Compound  Symmetry  Functional  Remark  Mixing enthalpy with respect to P-3m1 Ba3CaTa2O9 and P-3m1 Sr3CaTa2O9 [meV/atom]
BaSr2CaTa2O9  #164  r²SCAN  doubtful: the cell and its end members may not have kept one structure  8.961